| crystal | symmetry | system | method | theoretical E$_{gap}$ [eV] | experimental value |
|---|---|---|---|---|---|
| CaPt$_{2}$AlSi | #129 | (100) surface, 4.1 Å film | r2SCAN+SOC | 0.0 | - |
| VPtB | #63 | - | HSE06 | 0.0 | - |
| barium stannate | #148 | (11-20) surface, 11.4 Å film | HSE06 | 4.2 | bulk BaSnO3 (cubic perovskite, Pm-3m): band gap 3.0 eV (indirect, approximate) |
| SnGe$_{3}$ | #160 | - | r²SCAN | 0.0 | - |
| Cs$_{2}$AgCuBr$_{6}$ | #139 | (100) surface, 7.4 Å film | HSE06 | 1.4 | - |
| BaAl$_{2}$Ge$_{2}$ | #139 | (101) surface, 16.1 Å film | LDA | 0.0 | - |
| Pd$_{4}$CuSn | #12 | (010) surface, 17.2 Å film | HSE06 | 0.0 | - |
| ScAgZn$_{2}$ | #216 | - | PBEsol | 0.0 | - |